Calculated properties

Within B2GP-PLYP-D3(BJ)//ωB97X-D3(BJ), the gas-phase dissociative ionization e⁻ + Cu(nacnac)(NH3) → Cu(NH3) + nacnac⁺ (rearranged) + 2 e⁻ (nacnac: N,N'-dimethyl-2,4-pentanediiminato) (remark: not checked against measurements) is found to have a reaction threshold energy from thermochemistry at 0 K of 8.30 eV.